First-principles data

RPBE on r2SCAN geometries run on initially adsorbate-free Mo(110) slab with F added at an areal density of 7.2 nm⁻², recoil ejection of MoF from the surface, outward-normal kick to the whole MoF group incl. shared ligands, 10 Mo-Mo, 1 Mo-F and 2 F-Mo bonds to the surface, Mo 1.40 Å below the highest atom, 0.84 nm² cell, 0 K (remark: the same calculation in r2SCAN missed its lab check on differences between elements' cohesive energies) finished: neutral MoF removal energy at frozen geometry = 7.61 eV
DFT (r2SCAN) run on p(2×2)-reconstructed Si(100) slab (initially adsorbate-free, tilted dimers) with HBr added at an areal density of 1.7 nm⁻², recoil ejection of SiBr from the surface, whole SiBr group kicked along the outward surface normal, 3 Si–Si bonds to the surface, group's Si atom 2.08 Å below the topmost atom, 1.18 nm² cell, 0 K (remark: this method missed its lab check on differences between elements' cohesive energies) finished: neutral SiBr removal energy at frozen geometry = 6.35 eV